DFT results

r²SCAN predicts that an ordered alloy with Sn on 1 of 32 Si sites in Si in Fd-3m (neutral Si31Sn cell of symmetry I-43m, in tension along [111], other stresses relaxed) has a ΔV/V_0 at 15% tensile strain of 11.6 %, a ΔV/V_0 at 17.5% tensile strain of 13.6 %, a ΔV/V_0 at 20% tensile strain of 15.8 % and a ΔV/V_0 at 22.5% tensile strain of 18.4 %. r²SCAN gives Al in No. 225 (under uniaxial tension along [110], all other stress components relaxed) a ΔV/V_0 at 1% tensile strain of 0.4 %, a ΔV/V_0 at 2.5% tensile strain of 1.1 %, a ΔV/V_0 at 5% tensile strain of 2.2 %, a ΔV/V_0 at 7.5% tensile strain of 3.1 %, a ΔV/V_0 at 10% tensile strain of 3.9 % and a ΔV/V_0 at 12.5% tensile strain of 4.5 %. r²SCAN gives InP in No. 216 (under uniaxial compression along [110], all other stress components relaxed) a dilatation ΔV/V_0 at an applied compressive strain of 12% of -6.6 %. r²SCAN predicts that GaAs in F-43m (in biaxial tension in (110), equal strains in the plane, free along its normal) has a relative volume change at 0.8% biaxial strain of 1.2 %, a relative volume change at 2% biaxial strain of 3.1 %, a relative volume change at 4% biaxial strain of 6.4 %, a relative volume change at 6% biaxial strain of 9.9 %, a relative volume change at 8% biaxial strain of 13.5 % and a relative volume change at 10% biaxial strain of 17.2 %. r²SCAN predicts that Ta in No. 229 (biaxial tension, ε_xx = ε_yy, σ_zz = 0, z ⊥ (111)) has a relative volume change at 0.8% biaxial strain of 0.8 %, a relative volume change at 2% biaxial strain of 1.9 %, a relative volume change at 4% biaxial strain of 3.2 % and a relative volume change at 6% biaxial strain of 5.4 %. r²SCAN gives AlN in P63mc (wurtzite structure, in shear on (10-10) along [-12-10], other stresses relaxed) a shear-induced dilatation at 1.4% shear strain of 0.0 %, a shear-induced dilatation at 3.5% shear strain of 0.0 %, a shear-induced dilatation at 7% shear strain of -0.1 %, a shear-induced dilatation at 10.5% shear strain of -0.3 %, a shear-induced dilatation at 14% shear strain of -0.7 % and a shear-induced dilatation at 17.5% shear strain of -1.2 %. r²SCAN predicts that TiN in No. 225 (relaxed (110)[1-10] shear, constant hydrostatic P = 4 GPa, stress and strain measured from the pressurized state) (remark: past the first instability in r2SCAN) has a shear-induced dilatation at 14% shear strain of 3.0 %, a shear-induced dilatation at 17.5% shear strain of 4.5 %, a shear-induced dilatation at 21% shear strain of 6.2 %, a shear-induced dilatation at 24.5% shear strain of 8.1 % and a shear-induced dilatation at 28% shear strain of 10.0 %. r²SCAN predicts that W in Im-3m (in uniaxial strain normal to (110), lateral lattice held) has a ΔV/V_0 at 1.2% tensile strain of 1.2 %, a ΔV/V_0 at 3% tensile strain of 3.0 %, a ΔV/V_0 at 6% tensile strain of 6.0 %, a ΔV/V_0 at 9% tensile strain of 9.0 %, a ΔV/V_0 at 12% tensile strain of 12.0 % and a ΔV/V_0 at 15% tensile strain of 15.0 %. r²SCAN predicts that C in Fd-3m (under a constant hydrostatic pressure of 4 GPa, in tension along [100], other stresses relaxed, stress and strain counted from the hydrostatic state) has a ΔV/V_0 at 30% tensile strain of 33.1 %. r²SCAN predicts that AlTi in No. 123 (L10 structure, in tension along [001], other stresses relaxed) has a ΔV/V_0 at 1% tensile strain of 0.4 %, a ΔV/V_0 at 2.5% tensile strain of 1.0 %, a ΔV/V_0 at 5% tensile strain of 2.0 %, a ΔV/V_0 at 7.5% tensile strain of 3.0 %, a ΔV/V_0 at 10% tensile strain of 4.0 % and a ΔV/V_0 at 12.5% tensile strain of 5.1 %. r²SCAN predicts that TaN in No. 187 (WC-type, uniaxial strain perpendicular to (0001), lateral lattice parameters fixed) (remark: past the first instability in r2SCAN) has a ΔV/V_0 at 15% tensile strain of 15.0 %, a ΔV/V_0 at 18% tensile strain of 18.0 %, a ΔV/V_0 at 21% tensile strain of 21.0 %, a ΔV/V_0 at 24% tensile strain of 24.0 %, a ΔV/V_0 at 27% tensile strain of 27.0 % and a ΔV/V_0 at 30% tensile strain of 30.0 %. r²SCAN gives BaTiO3 in P4mm (tetragonal perovskite structure, in shear on (010) along [100], other stresses relaxed) (remark: in r2SCAN the structure is unstable, or nearly so, even before it's strained) a shear-induced dilatation at 1.4% shear strain of 0.0 %, a shear-induced dilatation at 3.5% shear strain of 0.0 %, a shear-induced dilatation at 7% shear strain of 0.2 %, a shear-induced dilatation at 10.5% shear strain of 0.4 %, a shear-induced dilatation at 14% shear strain of 0.8 % and a shear-induced dilatation at 17.5% shear strain of 1.5 %. r²SCAN predicts that SiC in No. 186 (4H structure, (10-10) plane under equal biaxial tensile strain, unconstrained out of plane) has a relative volume change at 12% biaxial strain of 22.3 % and a relative volume change at 14% biaxial strain of 26.3 %. r²SCAN predicts that ZnO in No. 186 (wurtzite, uniaxial tension along [0001], all other stress components relaxed) has a ΔV/V_0 at 15% tensile strain of 6.5 %, a ΔV/V_0 at 16.6% tensile strain of 8.2 %, a ΔV/V_0 at 17.5% tensile strain of 9.6 %, a ΔV/V_0 at 18.1% tensile strain of 10.5 %, a ΔV/V_0 at 18.8% tensile strain of 12.7 % and a ΔV/V_0 at 20% tensile strain of 22.1 %. r²SCAN predicts that Si3N4 in No. 176 (β-Si3N4-type lattice, compressed along [2-1-10], other strains unconstrained) (remark: the structure may change to another form before the highest stress) has a dilatation ΔV/V_0 at an applied compressive strain of 18.5% of -9.1 %, a dilatation ΔV/V_0 at an applied compressive strain of 19% of -9.5 %, a dilatation ΔV/V_0 at an applied compressive strain of 20% of -10.2 %, a dilatation ΔV/V_0 at an applied compressive strain of 22% of -11.6 %, a dilatation ΔV/V_0 at an applied compressive strain of 24% of -13.1 % and a dilatation ΔV/V_0 at an applied compressive strain of 25% of -13.8 %. r²SCAN gives MoSi2 in No. 139 (C11b-type, sheared along [110] on the (001) plane, remaining stresses relaxed to zero) a shear-induced dilatation at 1.4% shear strain of 0.0 %, a shear-induced dilatation at 3.5% shear strain of 0.1 %, a shear-induced dilatation at 7% shear strain of 0.4 %, a shear-induced dilatation at 10.5% shear strain of 0.8 %, a shear-induced dilatation at 14% shear strain of 1.5 % and a shear-induced dilatation at 17.5% shear strain of 2.3 %. r²SCAN gives HfO2 in No. 14 (baddeleyite, a < b < c, β = 100°, compressive load ∥ [001], other σ_ij = 0) a dilatation ΔV/V_0 at an applied compressive strain of 12% of -8.5 %, a dilatation ΔV/V_0 at an applied compressive strain of 14% of -10.0 %, a dilatation ΔV/V_0 at an applied compressive strain of 16% of -11.4 %, a dilatation ΔV/V_0 at an applied compressive strain of 16.5% of -11.7 %, a dilatation ΔV/V_0 at an applied compressive strain of 17% of -12.0 % and a dilatation ΔV/V_0 at an applied compressive strain of 18% of -12.5 %. r²SCAN gives Ge in No. 227 (under uniaxial compression along [111], all other stress components relaxed) a dilatation ΔV/V_0 at an applied compressive strain of 20% of -9.1 %. r²SCAN gives Mo in No. 229 (under uniaxial tension along [100], all other stress components relaxed) a ΔV/V_0 at 15% tensile strain of 5.6 %. r²SCAN predicts that an ordered alloy with iron at a site fraction x = 1/8 on the gallium sublattice of GaN in No. 186 (wurtzite phase, neutral Ga7FeN8 cell with P3m1 symmetry, under uniaxial tensile stress in the [0001] direction) has a ΔV/V_0 at 1% tensile strain of 0.6 %, a ΔV/V_0 at 2.5% tensile strain of 1.5 %, a ΔV/V_0 at 5% tensile strain of 3.1 %, a ΔV/V_0 at 7.5% tensile strain of 4.9 %, a ΔV/V_0 at 10% tensile strain of 6.8 % and a ΔV/V_0 at 12.5% tensile strain of 8.9 %. r²SCAN gives AlRu in No. 221 ((110)[1-11] shear loading, all other σ_ij = 0) a shear-induced dilatation at 1.4% shear strain of 0.0 %, a shear-induced dilatation at 3.5% shear strain of 0.1 %, a shear-induced dilatation at 7% shear strain of 0.2 %, a shear-induced dilatation at 10.5% shear strain of 0.5 %, a shear-induced dilatation at 14% shear strain of 0.9 % and a shear-induced dilatation at 17.5% shear strain of 1.4 %. r²SCAN gives BN in No. 216 ((111)[-1-12] shear loading, all other σ_ij = 0) a shear-induced dilatation at 21% shear strain of 1.4 %, a shear-induced dilatation at 23.2% shear strain of 2.1 %, a shear-induced dilatation at 24% shear strain of 2.4 %, a shear-induced dilatation at 24.5% shear strain of 2.6 % and a shear-induced dilatation at 24.9% shear strain of 3.3 %. r²SCAN gives NiAl in Pm-3m (under a constant hydrostatic pressure of 8 GPa, in shear on (110) along [001], other stresses relaxed, stress and strain counted from the hydrostatic state) (remark: past the first instability in r2SCAN) a shear-induced dilatation at 21% shear strain of 2.8 %, a shear-induced dilatation at 24.5% shear strain of 3.6 %, a shear-induced dilatation at 28% shear strain of 4.5 % and a shear-induced dilatation at 31.5% shear strain of 5.4 %. r²SCAN predicts that MgO in Fm-3m (in shear on (001) along [110], other stresses relaxed) has a shear-induced dilatation at 21% shear strain of 1.2 %, a shear-induced dilatation at 24.5% shear strain of 2.2 %, a shear-induced dilatation at 26.2% shear strain of 2.8 % and a shear-induced dilatation at 28% shear strain of 3.7 %.